Q: What does DFT (PBEsol) give for Y4SiGe3O14 in Pm?
A: The transverse speed of sound in a polycrystal is 3.334 km/s and the elastic Debye temperature is 466.3 K.

Task: estimate the r2SCAN meta-GGA result for the lanthanum yttrium phosphide LaY3P4 in Pm-3m.
Answer: transverse speed of sound in a polycrystal 3.595 km/s and elastic Debye temperature 409.2 K

Q: What does PET-OMat-S (machine-learned potential) give for FeRh3AlGa in I4/mmm?
A: The transverse speed of sound in a polycrystal is 2.922 km/s and the elastic Debye temperature is 406.9 K.

Task: estimate the SevenNet-0 (machine-learned potential) result for Zn3MgSTe3 in Pmm2.
Answer: transverse speed of sound in a polycrystal 1.749 km/s and elastic Debye temperature 193.0 K

Q: What does DFT (PBEsol) give for the osmium antimonide OsSb4 in C222_1?
A: The transverse speed of sound in a polycrystal is 2.425 km/s and the elastic Debye temperature is 273.8 K.

Q: What does DFT (PBEsol) give for Ta2VFe3 intermetallic in R-3m?
A: The transverse speed of sound in a polycrystal is 2.803 km/s and the elastic Debye temperature is 398.4 K.

Q: What does DFT (PBEsol) give for the lithium barium zirconium sulfide Li2Ba2ZrS5 in C2/m?
A: The transverse speed of sound in a polycrystal is 2.575 km/s and the elastic Debye temperature is 301.6 K.

Q: What does r2SCAN meta-GGA give for W2Co intermetallic in Fmmm?
A: The transverse speed of sound in a polycrystal is 2.467 km/s and the elastic Debye temperature is 342.9 K.

Task: estimate the DFT (PBEsol) result for Rh in P6_3/mmc.
Answer: transverse speed of sound in a polycrystal 3.489 km/s and elastic Debye temperature 485.8 K
When Rh (Fm-3m) is measured, the transverse speed of sound is 3470 m/s, or 3.47 km/s. When Rh (phase not stated) is measured, the Debye temperature is 478 K (1.2 to 2 K, calorimetric).

Task: estimate the MACE-MPA-0 (machine-learned potential) result for the barium strontium oxide BaSr2O3 in Cmcm.
Answer: transverse speed of sound in a polycrystal 2.613 km/s and elastic Debye temperature 325.1 K

Q: What does HSE06 hybrid DFT give for Al2AgO3Cl in Cm?
A: The transverse speed of sound in a polycrystal is 2.235 km/s and the elastic Debye temperature is 305.0 K.

Q: What does r2SCAN meta-GGA give for Zr2SnGeO8 in Cmmm?
A: The transverse speed of sound in a polycrystal is 4.279 km/s and the elastic Debye temperature is 623.7 K.

Task: estimate the MACE-MPA-0 (machine-learned potential) result for Rh2InSn3 intermetallic in Fmm2.
Answer: transverse speed of sound in a polycrystal 2.166 km/s and elastic Debye temperature 265.3 K

Task: estimate the Stillinger-Weber (force field) result for CdHg5Se2Te4 in C2.
Answer: transverse speed of sound in a polycrystal 1.465 km/s and elastic Debye temperature 154.5 K

Task: estimate the PET-MAD-S 1.6 (machine-learned potential) result for Na3Bi2SbTe6 in C2/m.
Answer: transverse speed of sound in a polycrystal 1.726 km/s and elastic Debye temperature 178.5 K

Task: estimate the HSE06 hybrid DFT result for PbIn2CaI3Br3 in P1.
Answer: transverse speed of sound in a polycrystal 1.111 km/s and elastic Debye temperature 107.0 K

Q: What does PBE0+SOC give for ScLuS2F2 in Imma?
A: The transverse speed of sound in a polycrystal is 2.833 km/s and the elastic Debye temperature is 386.8 K.

Q: What does r2SCAN meta-GGA give for AgZnAu4Cd2Ba2 in C222?
A: The transverse speed of sound in a polycrystal is 1.131 km/s and the elastic Debye temperature is 130.9 K.

Task: estimate the r2SCAN meta-GGA result for HgAgNaSiSeTe3 in P1.
Answer: transverse speed of sound in a polycrystal 1.231 km/s and elastic Debye temperature 130.8 K

Task: estimate the HISS result for Na2GeBr2Cl2 in Cmmm.
Answer: transverse speed of sound in a polycrystal 1.788 km/s and elastic Debye temperature 196.6 K

Q: What does DFT (PBEsol) give for the yttrium scandium indium nitride YSc3In2N6 in P2/m?
A: The transverse speed of sound in a polycrystal is 4.480 km/s and the elastic Debye temperature is 642.8 K.

Q: What does DFT (PBEsol) give for Ba5SSe4 in Immm?
A: The transverse speed of sound in a polycrystal is 2.163 km/s and the elastic Debye temperature is 220.2 K.

Task: estimate the r2SCAN meta-GGA result for the indium chromium nitride In2CrN3 in C2/m.
Answer: transverse speed of sound in a polycrystal 3.954 km/s and elastic Debye temperature 578.5 K

Q: What does HSE06 hybrid DFT give for IrNi intermetallic in Pmmn?
A: The transverse speed of sound in a polycrystal is 2.848 km/s and the elastic Debye temperature is 409.3 K.